Calculated properties

## Ba2PtPd intermetallic (space group No. 11)
PET-OMat-S (machine-learned potential) results
remark: without LO-TO splitting
ω_max(Γ): 108 cm^-1